HSE06 on r2SCAN geometries run on low-density amorphous InGaZnO4 (4.75 g/cm³), O atom (bonded to 1 Ga and 2 Zn; 3.13 Å from the defect) at interstitial H (charge -1; as H on metal; nearest metals Zn at 1.6 Å, Zn at 1.7 Å, Ga at 3.7 Å, In at 3.8 Å and Zn at 3.9 Å) (remark: such values missed their lab check; a learned potential made the glass; usually not the lowest form at this charge; includes a lasting rearrangement of the glass) finished: C_Q (e²qQ/h) of ¹⁷O = 5.30 MHz